Simulation summary

- ZnCd3Te4 (space group P1): HSE06 (remark: doubtful: it includes the strain energy of another functional's geometry) ΔH_mix relative to ZnTe (I4/m) and CdTe (I4/m) 6.467 meV atom⁻¹